DFT results

Within rev-vdW-DF2, N2H4 adsorbed on Rh(111) precovered with 1.3 (Cp) per nm² (1.57 nm² cell) is found to have a shortest N-Rh distance (adsorbate N, surface Rh) of 2.15 Å, a nitrogen–hydrogen bond length in the adsorbate of 1.03 Å and a N–N bond length in the adsorbate of 1.47 Å.